{"formula": "wurtzite AlN(0001) capacitor with short-circuited Pt(111) electrodes", "case": "8 cation planes thick, fcc Pt strained to fit the film, abrupt single-domain model, with 1 N added for each outermost cation at its top interface, at the top electrode", "xc": "TASK on r2SCAN+rVV10 geometries", "remark": "the same calculation in r2SCAN+rVV10 missed its lab check; an electrode reconstructed; includes any change in the interface's bonding", "electron barrier change ΔΦ_n upon polarization switching (away from the electrode minus toward it) [eV]": 1.88}
{"formula": "FE Hf₀.₅Zr₀.₅O₂(111) (Pca2_1) between (111)-oriented platinum plates with no voltage across them", "case": "6 cation planes thick, ordered alloy, fcc Pt strained to fit the film, abrupt single-domain model, polarization counted from cubic fluorite, with Si in place of all the outermost cations at its top interface, at the bottom electrode", "xc": "RPBE on r2SCAN+rVV10 geometries", "remark": "the same calculation in r2SCAN+rVV10 missed its lab check; an electrode reconstructed; rough, as the potential in the film isn't linear; includes any change in the interface's bonding", "electron barrier change ΔΦ_n upon polarization switching (away from the electrode minus toward it) [eV]": -0.23}
{"formula": "wurtzite Al₀.₆₇Sc₀.₃₃N(0001) capacitor with short-circuited Mo(110) electrodes", "case": "8 cation planes thick, ordered alloy with zigzag chains of the rarer cation, bcc Mo strained to fit the film, abrupt single-domain model, with Pt in place of the metal of the electrode's first plane at its top interface, at the top electrode", "xc": "r2SCAN+rVV10", "remark": "this method missed its lab check; an electrode reconstructed; includes any change in the interface's bonding", "electron barrier change ΔΦ_n upon polarization switching (away from the electrode minus toward it) [eV]": 0.28, "λ_eff [Å]": 0.012}
{"formula": "shorted metal-ferroelectric-metal structure of Pca2_1 Hf₀.₅Zr₀.₅O₂(001) with W(110) as top and bottom electrodes", "case": "8 cation planes thick, ordered alloy, bcc W strained to fit the film, single domain, polarization counted from cubic fluorite, with Sn in place of all the outermost cations at its top interface, at the top electrode", "xc": "RPBE on r2SCAN+rVV10 geometries", "remark": "the same calculation in r2SCAN+rVV10 missed its lab check; an interface reacted; includes any change in the interface's bonding", "electron barrier change ΔΦ_n upon polarization switching (away from the electrode minus toward it) [eV]": -0.10}
{"formula": "shorted metal-ferroelectric-metal structure of Pca2_1 ZrO₂(001) with Mo(110) as top and bottom electrodes", "case": "8 cation planes thick, bcc Mo strained to fit the film, abrupt single-domain model, polarization counted from cubic fluorite, with 1 O removed for each outermost cation at its top interface, at the top electrode", "xc": "RPBE on r2SCAN+rVV10 geometries", "remark": "the same calculation in r2SCAN+rVV10 missed its lab check; includes any change in the interface's bonding", "electron barrier change ΔΦ_n upon polarization switching (away from the electrode minus toward it) [eV]": 0.68}
{"formula": "short-circuited TiN(111)/Hf₀.₅Zr₀.₅O₂(001)/TiN(111) capacitor with a polar Pca2_1 film and Ti-terminated electrodes", "case": "8 cation planes thick, ordered alloy, rock-salt TiN strained to fit the film, single domain, polarization counted from cubic fluorite, with Ge in place of all the outermost cations at its top interface, at the bottom electrode", "xc": "RPBE on r2SCAN+rVV10 geometries", "remark": "the same calculation in r2SCAN+rVV10 missed its lab check; an interface reacted; includes any change in the interface's bonding", "electron barrier change ΔΦ_n upon polarization switching (away from the electrode minus toward it) [eV]": 0.50}